formula & functional & remark & formation energy from the elements [eV per atom] \\
\hline
stannite Ag2ZnSnTe4 & DFT-HSE06 & doubtful: it includes the strain energy of another functional's geometry & -0.31 \\